Simulation summary

When Na2FeInO4 in No. 10 is calculated with r²SCAN+U, the electrons per atom (filled shells, O 2p) is 5.1 and the band centre from the valence band top (filled shells, O 2p) is -2.20 eV. When Y3Zn2In9 in No. 71 is calculated with DFT-r2SCAN, the electrons per atom (filled shells, Y 4d) is 2.2, the band centre from the Fermi level (filled shells, Y 4d) is -2.14 eV, the electrons per atom (filled shells, Zn 3d) is 10, the band centre from the Fermi level (filled shells, Zn 3d) is -7.92 eV, the electrons per atom (filled shells, In 5s) is 1.1 and the band centre from the Fermi level (filled shells, In 5s) is -6.11 eV. We ran DFT-r2SCAN on TaNbZn4 in F-43m and found that its electrons per atom (filled shells, Ta 5d) is 4.5, its band centre from the Fermi level (filled shells, Ta 5d) is -1.60 eV, its electrons per atom (filled shells, Nb 4d) is 4.8, its band centre from the Fermi level (filled shells, Nb 4d) is -1.61 eV, its electrons per atom (filled shells, Zn 3d) is 9.9 and its band centre from the Fermi level (filled shells, Zn 3d) is -7.53 eV. We ran DFT-r2SCAN on Ba2Zn4Ga in No. 11 and found that its electrons per atom (filled shells, Ba 5p) is 6.0, its band centre from the Fermi level (filled shells, Ba 5p) is -14.02 eV, its electrons per atom (filled shells, Zn 3d) is 10, its band centre from the Fermi level (filled shells, Zn 3d) is -7.41 eV, its electrons per atom (filled shells, Ga 4s) is 1.7 and its band centre from the Fermi level (filled shells, Ga 4s) is -5.94 eV. When AgNpH2Cl8 in No. 2 is calculated with r²SCAN+rVV10, the electrons per atom (filled shells, Ag 4d) is 9.8, the band centre from the valence band top (filled shells, Ag 4d) is -2.08 eV, the electrons per atom (filled shells, Np 6d) is 2.4, the electrons per atom (filled shells, Np 5f) is 3.8, the band centre from the valence band top (filled shells, Np 5f) is -1.54 eV and the electrons per atom (filled shells, H 1s) is 0.4. When ordered MnCoGe0.5Si0.5 in No. 26 is calculated with DFT-r2SCAN, the electrons per atom (filled shells, Ge 4p) is 3.3, the band centre from the Fermi level (filled shells, Ge 4p) is -4.30 eV, the electrons per atom (filled shells, Si 3p) is 3.2 and the band centre from the Fermi level (filled shells, Si 3p) is -4.38 eV. When CaNi2Sb in No. 166 is calculated with DFT-r2SCAN, the electrons per atom (filled shells, Ni 3d) is 9.1, the band centre from the Fermi level (filled shells, Ni 3d) is -1.72 eV, the electrons per atom (filled shells, Sb 5s) is 1.6, the band centre from the Fermi level (filled shells, Sb 5s) is -10.68 eV, the electrons per atom (filled shells, Sb 5p) is 4.1 and the band centre from the Fermi level (filled shells, Sb 5p) is -4.07 eV. We ran r²SCAN+rVV10 on C20H18N2O8 in No. 2 and found that its electrons per atom (filled shells, N 2p) is 3.4 and its band centre from the valence band top (filled shells, N 2p) is -6.33 eV. We ran DFT-r2SCAN on Y6Cu2N in No. 14 and found that its electrons per atom (filled shells, Y 4d) is 2.0, its band centre from the Fermi level (filled shells, Y 4d) is -1.42 eV, its electrons per atom (filled shells, Cu 3d) is 9.6, its band centre from the Fermi level (filled shells, Cu 3d) is -3.17 eV, its electrons per atom (filled shells, N 2p) is 4.2 and its band centre from the Fermi level (filled shells, N 2p) is -3.72 eV. When NbCrCo in No. 74 is calculated with DFT-r2SCAN, the electrons per atom (filled shells, Nb 4d) is 4.3, the band centre from the Fermi level (filled shells, Nb 4d) is -2.29 eV, the electrons per atom (filled shells, Cr 3d) is 5.2, the band centre from the Fermi level (filled shells, Cr 3d) is -2.15 eV, the electrons per atom (filled shells, Co 3d) is 7.7 and the band centre from the Fermi level (filled shells, Co 3d) is -2.51 eV. We ran r²SCAN+rVV10 on C14H20CoN8O8 in No. 2 and found that its electrons per atom (filled shells, N 2p) is 3.1, its band centre from the valence band top (filled shells, N 2p) is -5.56 eV, its electrons per atom (filled shells, H 1s) is 0.5 and its band centre from the valence band top (filled shells, H 1s) is -7.92 eV. We ran DFT-r2SCAN on YMgCu2Ge2 in No. 164 and found that its electrons per atom (filled shells, Y 4d) is 2.2, its band centre from the Fermi level (filled shells, Y 4d) is -2.51 eV, its electrons per atom (filled shells, Cu 3d) is 9.7, its band centre from the Fermi level (filled shells, Cu 3d) is -3.42 eV, its electrons per atom (filled shells, Ge 4s) is 1.5 and its band centre from the Fermi level (filled shells, Ge 4s) is -8.96 eV. We ran DFT-r2SCAN on VMo2B2 in P4/mbm and found that its electrons per atom (filled shells, V 3d) is 3.8, its band centre from the Fermi level (filled shells, V 3d) is -2.49 eV, its electrons per atom (filled shells, Mo 4d) is 5.2, its band centre from the Fermi level (filled shells, Mo 4d) is -3.65 eV, its electrons per atom (filled shells, B 2p) is 2.5 and its band centre from the Fermi level (filled shells, B 2p) is -4.62 eV. When BaPt4In4 in No. 137 is calculated with DFT-r2SCAN, the electrons per atom (filled shells, Ba 5p) is 6.0, the band centre from the Fermi level (filled shells, Ba 5p) is -13.83 eV, the electrons per atom (filled shells, Pt 5d) is 9.1, the band centre from the Fermi level (filled shells, Pt 5d) is -3.01 eV, the electrons per atom (filled shells, In 5s) is 1.2 and the band centre from the Fermi level (filled shells, In 5s) is -5.88 eV. When RbKSnS3 in No. 2 is calculated with r²SCAN+rVV10, the electrons per atom (filled shells, Sn 5p) is 2.0, the electrons per atom (filled shells, S 3p) is 4.9 and the band centre from the valence band top (filled shells, S 3p) is -1.20 eV. We ran DFT-r2SCAN on calcium ruthenium trioxide in No. 182 and found that its electrons per atom (filled shells, Ru 4d) is 6.0, its band centre from the Fermi level (filled shells, Ru 4d) is -3.78 eV, its electrons per atom (filled shells, O 2p) is 5.0 and its band centre from the Fermi level (filled shells, O 2p) is -4.14 eV. We ran r²SCAN+U on Al9CrO12(BO3)2 in No. 1 and found that its electrons per atom (filled shells, Al 3p) is 0.7, its band centre from the valence band top (filled shells, Al 3p) is -4.66 eV, its electrons per atom (filled shells, Cr 3d) is 4.1, its band centre from the valence band top (filled shells, Cr 3d) is -1.96 eV, its electrons per atom (filled shells, B 2p) is 1.0 and its band centre from the valence band top (filled shells, B 2p) is -5.81 eV. When Na2Hf(OH)6 in No. 148 is calculated with r²SCAN+rVV10, the electrons per atom (filled shells, Hf 5d) is 1.7, the band centre from the valence band top (filled shells, Hf 5d) is -2.99 eV, the electrons per atom (filled shells, O 2p) is 5.1, the band centre from the valence band top (filled shells, O 2p) is -2.00 eV, the electrons per atom (filled shells, H 1s) is 0.3 and the band centre from the valence band top (filled shells, H 1s) is -4.96 eV. We ran r²SCAN+rVV10 on ordered Y2Se0.25S0.75 in No. 166 and found that its electrons per atom (filled shells, Y 4d) is 2.1, its band centre from the Fermi level (filled shells, Y 4d) is -2.34 eV, its electrons per atom (filled shells, Se 4p) is 4.5, its band centre from the Fermi level (filled shells, Se 4p) is -5.18 eV, its electrons per atom (filled shells, S 3p) is 4.6 and its band centre from the Fermi level (filled shells, S 3p) is -5.47 eV. We ran DFT-r2SCAN on ordered Rb1.5K0.5CO3 in No. 164 and found that its electrons per atom (filled shells, Rb 4p) is 6.0, its band centre from the valence band top (filled shells, Rb 4p) is -9.86 eV, its electrons per atom (filled shells, K 3p) is 6.0, its band centre from the valence band top (filled shells, K 3p) is -12.37 eV, its electrons per atom (filled shells, C 2p) is 1.4 and its band centre from the valence band top (filled shells, C 2p) is -5.70 eV. We ran DFT-r2SCAN on In3Ga8Sn in No. 160 and found that its electrons per atom (filled shells, In 5s) is 1.4, its band centre from the Fermi level (filled shells, In 5s) is -4.00 eV, its electrons per atom (filled shells, In 5p) is 1.5, its band centre from the Fermi level (filled shells, In 5p) is -4.06 eV, its electrons per atom (filled shells, Ga 4s) is 1.3 and its band centre from the Fermi level (filled shells, Ga 4s) is -5.29 eV. We ran r²SCAN+rVV10 on Er5CoSb2 in Pnma and found that its electrons per atom (filled shells, Sb 5p) is 3.8 and its band centre from the Fermi level (filled shells, Sb 5p) is -3.22 eV. When CuMn2(PO4)3 in No. 2 is calculated with r²SCAN+U, the electrons per atom (filled shells, O 2p) is 5.0 and the band centre from the valence band top (filled shells, O 2p) is -3.51 eV. We ran DFT-r2SCAN on KLuP2S6 in No. 2 and found that its electrons per atom (filled shells, S 3p) is 4.6 and its band centre from the valence band top (filled shells, S 3p) is -2.13 eV. When CrRu2 in No. 8 is calculated with DFT-r2SCAN, the electrons per atom (filled shells, Cr 3d) is 4.9, the band centre from the Fermi level (filled shells, Cr 3d) is -2.13 eV, the electrons per atom (filled shells, Ru 4d) is 7.2 and the band centre from the Fermi level (filled shells, Ru 4d) is -2.99 eV. We ran DFT-r2SCAN on Na2Mg2(SO4)3 in C2/c and found that its electrons per atom (filled shells, S 3p) is 1.2, its band centre from the valence band top (filled shells, S 3p) is -6.22 eV, its electrons per atom (filled shells, O 2p) is 5.0 and its band centre from the valence band top (filled shells, O 2p) is -2.91 eV. When Ga2SiF6 in No. 58 is calculated with DFT-r2SCAN, the electrons per atom (filled shells, Ga 4s) is 1.8, the band centre from the valence band top (filled shells, Ga 4s) is -1.46 eV, the electrons per atom (filled shells, Ga 4p) is 0.5, the band centre from the valence band top (filled shells, Ga 4p) is -3.59 eV, the electrons per atom (filled shells, Si 3p) is 0.7 and the band centre from the valence band top (filled shells, Si 3p) is -6.75 eV. When YCmO4 in No. 166 is calculated with DFT-r2SCAN, the electrons per atom (filled shells, Y 4d) is 1.1, the band centre from the Fermi level (filled shells, Y 4d) is -3.01 eV, the electrons per atom (filled shells, Cm 6d) is 1.3, the band centre from the Fermi level (filled shells, Cm 6d) is -3.54 eV, the electrons per atom (filled shells, Cm 5f) is 6.8 and the band centre from the Fermi level (filled shells, Cm 5f) is -2.12 eV. We ran r²SCAN+rVV10 on Ba8IrZn2 in No. 12 and found that its electrons per atom (filled shells, Ba 5p) is 6.0, its band centre from the Fermi level (filled shells, Ba 5p) is -14.41 eV, its electrons per atom (filled shells, Ir 5d) is 8.8, its band centre from the Fermi level (filled shells, Ir 5d) is -2.20 eV, its electrons per atom (filled shells, Zn 3d) is 10 and its band centre from the Fermi level (filled shells, Zn 3d) is -7.36 eV. When SrRhO3 in No. 63 is calculated with DFT-r2SCAN, the electrons per atom (filled shells, Rh 4d) is 7.0, the band centre from the Fermi level (filled shells, Rh 4d) is -3.42 eV, the electrons per atom (filled shells, O 2p) is 5.0 and the band centre from the Fermi level (filled shells, O 2p) is -3.54 eV. When CsTl3Cl4 in Cmmm is calculated with r²SCAN+rVV10, the electrons per atom (filled shells, Cs 5p) is 6.0, the band centre from the valence band top (filled shells, Cs 5p) is -6.96 eV, the electrons per atom (filled shells, Tl 6s) is 1.9, the band centre from the valence band top (filled shells, Tl 6s) is -3.40 eV, the electrons per atom (filled shells, Tl 6p) is 0.7 and the electrons per atom (filled shells, Cl 3p) is 5.5. We ran DFT-r2SCAN on La6Sn2C in No. 225 and found that its electrons per atom (filled shells, Sn 5p) is 3.0, its band centre from the Fermi level (filled shells, Sn 5p) is -1.92 eV, its electrons per atom (filled shells, C 2p) is 2.9 and its band centre from the Fermi level (filled shells, C 2p) is -2.63 eV.